First-principles data

1. Co3Li4OF8 (#8): DFT-r2SCAN shortest distance from F to its first shell of neighbours 1.931 Å, longest distance from F to its first shell of neighbours 2.216 Å
2. Re2N3F3 (C2): DFT-PBEsol shortest distance from F to its first shell of neighbours 1.983 Å, longest distance from F to its first shell of neighbours 2.071 Å
3. stannic fluoride (#139): r2SCAN+D3(BJ) (remark: doubtful) shortest distance from F to its first shell of neighbours 1.899 Å